Computed values

Calculations on As_C at the (111) intrinsic stacking fault in SiC [F-43m, #216] (charge +1) with r2SCAN (VASP) (remark: not checked against measurements; uncertain by about 0.01 eV from the potential step across the fault) yield a dopant segregation energy at the site closest to the fault plane, taken from the side of the polar fault with the lower dopant energy, negative values meaning segregation is favored of 0.135 eV and a minimum segregation energy over sites near the planar fault, for the side of the polar fault on which the defect has the lower energy, negative if bound to the fault of -0.044 eV.